Task: estimate the r²SCAN+rVV10 result for the reaction O-H* + MoCl5 → O-MoCl4* + HCl at a full inhibitor layer of HCOOH (bound by HCOOH + OH* → CHO2* + H2O; 4.5 per nm²), less one molecule per cell, on amorphous Al2O3 with 7.2 OH/nm² (surface cell area 1.11 nm²) (remark: one patch of a glass that a learned potential made; the slab has a lower form).
Answer: reacting H-Cl distance at the transition state 1.49 Å, reacting Mo-O distance at the transition state 1.95 Å, reacting O-H distance at the transition state 1.31 Å and reacting Mo-Cl distance at the transition state 2.62 Å

Q: What does r²SCAN+rVV10 give for the reaction O-H* + HfCp2Cl2 → O-Hf(C5H5)2Cl* + HCl (HfCp2Cl2 = dichlorobis(cyclopentadienyl)hafnium) at a full inhibitor layer of bis(dimethylamino)dimethylsilane (bound by SiMe2(NMe2)2 + H* → SiC4H12N* + C2H7N; 2.1 per nm²) on amorphous SiO2 with 4.1 OH/nm² (surface cell area 1.45 nm²) (remark: an unconfirmed saddle; one patch of a glass that a learned potential made; the slab has a lower form)?
A: The reacting H-Cl distance at the transition state is 1.43 Å, the reacting Hf-O distance at the transition state is 2.18 Å, the reacting O-H distance at the transition state is 1.37 Å and the reacting Hf-Cl distance at the transition state is 3.65 Å.

Q: What does r²SCAN+rVV10 give for the reaction O-H* + HfCl4 → O-HfCl3* + HCl at a full inhibitor layer of butanethiol (bound by BuSH + OH* → C4H9S* + H2O; 3.1 per nm²), less one molecule per cell, on amorphous Ta2O5 with 4.7 OH/nm² (surface cell area 1.27 nm²) (remark: an unconfirmed saddle; one patch of a glass that a learned potential made; the slab has a lower form)?
A: The reacting H-Cl distance at the transition state is 1.40 Å, the reacting Hf-O distance at the transition state is 2.05 Å, the reacting O-H distance at the transition state is 1.46 Å and the reacting Hf-Cl distance at the transition state is 2.75 Å.

Q: What does r²SCAN+rVV10 give for the reaction O-H* + HfCl4 → O-HfCl3* + HCl at a full inhibitor layer of acetic acid (bound by AcOH + OH* → C2H3O2* + H2O; 4.1 per nm²), less one molecule per cell, on amorphous TiO2 with 4.1 OH/nm² (surface cell area 1.46 nm²) (remark: one patch of a glass that a learned potential made)?
A: The reacting H-Cl distance at the transition state is 1.46 Å, the reacting Hf-O distance at the transition state is 1.97 Å, the reacting O-H distance at the transition state is 1.32 Å and the reacting Hf-Cl distance at the transition state is 3.05 Å.

Task: estimate the r²SCAN+rVV10 result for the reaction O-H* + MoCl5 → O-MoCl4* + HCl at a full inhibitor layer of (dimethylamino)trimethylsilane (bound by SiMe3(NMe2) + H* → SiC3H9* + C2H7N; 2.8 per nm²), less one molecule per cell, on model native oxide of Cu: Cu2O(100), bridging OH coverage 5.6 per nm² (surface cell area 1.43 nm²).
Answer: reacting H-Cl distance at the transition state 1.33 Å, reacting Mo-O distance at the transition state 1.87 Å, reacting O-H distance at the transition state 1.71 Å and reacting Mo-Cl distance at the transition state 2.72 Å